Simulation summary

When the (110) surface of Pb2Ir2O7 [Fd-3m] is calculated with r²SCAN, the work function is 5.13 eV.
When the (321) facet of intermetallic Zr4TiAgIn2 [I4/mcm, No. 140] is calculated with r²SCAN, the work function is 3.96 eV.
We ran r²SCAN on the (01-12) facet of sodium tantalum nitride (NaTa3N4) [P-3m1, No. 164] and found that its work function is 3.63 eV.
When the (310) facet of intermetallic K2Na13 [P42/mnm, No. 136] is calculated with r²SCAN, the work function is 2.57 eV.
When the (0001) surface of La2Ir [R-3m] is calculated with r²SCAN, the work function is 2.59 eV.
When the (10-12) surface of Ta3VP4 [P63/mmc] is calculated with r²SCAN, the work function is 4.33 eV.
When the (10-12) surface of TiTa2CN2 [P63/mmc] is calculated with r²SCAN, the work function is 4.38 eV.
When the (101) surface of VAl14 [P42/mnm] is calculated with r²SCAN, the work function is 4.10 eV.
When the (01-13) surface of Y3Cd2Ga4Ge2 [P-3m1] is calculated with r²SCAN, the work function is 4.16 eV.
We ran r²SCAN on the (110) facet of intermetallic MgTiOsIr [F-43m, No. 216] and found that its work function is 4.45 eV.
We ran r²SCAN on the (10-11) facet of chromium arsenide (CrAs) [P63/mmc, No. 194] and found that its work function is 4.32 eV.
We ran r²SCAN on the (104) facet of intermetallic MnFe6Co [P4/mmm, No. 123] and found that its work function is 4.74 eV.
We ran LDA on the (001) facet of BaThSbS [P4/nmm, No. 129] and found that its work function is 1.67 eV.
We ran GGA-PBEsol on the (0001) surface of Ti3C [P-3m1] and found that its work function is 4.70 eV.